Calculated properties

SCAN+rVV10 run on MgCdTeSe (space group Cc) (remark: doubtful: it includes the strain energy of another functional's geometry) finished: energy of mixing from MgCdSe2 and MgCdTe2 in the I-42d structure = 8.283 meV/atom